Calculated properties

Crystal & Space group & System & Method & Remark & Average outward displacement of the defect's nearest neighbors [Å] & Largest displacement of a host atom [Å] \\
\hline
tantalum niobium nitride Ta₅NbN₆ & Pmm2, #25 & neutral niobium on the tantalum site (site 1 of 3), calculated in a cell of 24 atoms & r²SCAN & - & 0.010 & 0.011 \\
TiSnS₃Se & P3m1, #156 & neutral tin on the titanium site, calculated in a cell of 24 atoms & PBE+D3(BJ) & - & 0.107 & 0.177 \\
ordered Mg₀.₅Zn₀.₅O & R3̄m, #166 & neutral vacant zinc site, calculated in a cell of 32 atoms & GGA-PBE & - & 0.109 & 0.136 \\
W₃GeSi₅ & Fmm2, #42 & neutral germanium on the tungsten site (next to 3 Ge and 7 Si), calculated in a cell of 27 atoms & r²SCAN & - & 0.056 & 0.084 \\
ZrNi5 & F-43m & neutral Ni vacancy (6-fold site), 24-atom cell & DFT-LDA & - & -0.058 & 0.072 \\
SiGe & P1 & neutral Ge vacancy (site 2 of 5), 30-atom cell & r²SCAN & doubtful: a label or description may not fit the structure that was computed & -0.608 & 2.131 \\
Lu-Re-Ni-Al compound LuReNiAl & F4̄3m, #216 & neutral vacant aluminum site, calculated in a cell of 32 atoms & GGA-PBEsol & - & -0.014 & 0.041 \\
Si₄C₃Ge & Amm2, #38 & neutral vacant silicon site (next to 4 C), calculated in a cell of 48 atoms & r²SCAN & - & 0.378 & 0.413 \\
ordered Hf₀.₅Ti₀.₅O₂ & Pc, #7 & neutral hafnium on the titanium site, calculated in a cell of 24 atoms & GGA-PBE & - & 0.084 & 0.150 \\
Hf3ZrO8 & P1 & neutral Hf vacancy (site 1 of 3), 36-atom cell & GGA-PBEsol & - & 0.202 & 0.643 \\
HfSSe & P3m1, #156 & neutral vacant hafnium site, calculated in a cell of 27 atoms & PBE+D3(BJ) & - & 0.191 & 1.019 \\
Ti2GaAl & Cmmm & neutral Ga-on-Al antisite, 32-atom cell & GGA-PBE & - & 0.000 & 0.025 \\
Hf₃TiS₄Se₄ & P3m1, #156 & neutral vacant selenium site (site 1 of 4), calculated in a cell of 48 atoms & PBE+D3(BJ) & - & 0.047 & 0.047 \\
niobium tin sulfide Nb₃SnS₈ & Imm2, #44 & neutral vacant sulfur site (site 3 of 4), calculated in a cell of 24 atoms & PBE+D3(BJ) & - & 0.179 & 0.468 \\
Cd₃Zn₃SSe₅ & P3m1, #156 & neutral sulfur on the selenium site (site 2 of 5), calculated in a cell of 36 atoms & GGA-PBEsol & - & -0.092 & 0.096 \\
Ga3PO7 & R3m & neutral Ga vacancy, 33-atom cell & DFT-LDA & - & 0.057 & 0.318 \\